1. Ca3Zn9In2Ga [Fmm2]: r2SCAN average distance from In to its 5 nearest neighbors 2.682 Å